| compound | space group | functional | K_0 [GPa] |
|---|---|---|---|
| CaNi₂Si₂N | I4/mmm | HSE06 | 141 |
| ordered Hg₀.₇₅Cd₀.₂₅Se₀.₅Te₀.₅ | R3m | Stillinger-Weber (force field) | 47 |